[DFT-PBEsol] BaAlSiH [#156]: elastic stiffness constant C33 = 64.51 GPa, elastic stiffness constant C44 = 44.58 GPa, ν_VRH = 0.193, longitudinal sound velocity vl (polycrystalline) = 5.247 km s⁻¹, polycrystalline shear wave velocity = 3.236 km s⁻¹, Debye temperature ΘD from the average sound velocity = 389.3 K
[DFT-PBEsol] SiC [#156], +0.75% biaxial strain parallel to (0001): elastic stiffness constant C33 = 490.1 GPa, elastic stiffness constant C44 = 129.9 GPa, strain energy Es = 1.924 meV per atom, mean in-plane stress σ∥ (positive = tensile) = 4.034 GPa, ν_VRH = 0.171, longitudinal sound velocity vl (polycrystalline) = 11.66 km s⁻¹ [experiment: SiC (α (mainly 6H), P63mc): Poisson's ratio = 0.16 (ceramic, pressureless sintered with B, residual graphite, density 3.163 g/cm3, ultrasonic wave speeds); unstrained SiC (phase not stated): longitudinal speed of sound = 12200 m/s (ceramic, ultrasonic pulse-echo)]
[DFT-PBEsol] BaAlGeH [#156], -2% biaxial strain parallel to (0001): elastic stiffness constant C33 = 70.16 GPa, elastic stiffness constant C44 = 43.95 GPa, strain energy Es = 7.682 meV per atom, mean in-plane stress σ∥ (positive = tensile) = -3.005 GPa, ν_VRH = 0.213, longitudinal sound velocity vl (polycrystalline) = 4.809 km s⁻¹
[DFT-PBEsol] cristobalite-type BPO4 [I-4], at 16 GPa: elastic stiffness constant C33 = 265.0 GPa, elastic stiffness constant C44 = 115.9 GPa, ν_VRH = 0.237, longitudinal sound velocity vl (polycrystalline) = 8.119 km s⁻¹, polycrystalline shear wave velocity = 4.765 km s⁻¹, Debye temperature ΘD from the average sound velocity = 766.3 K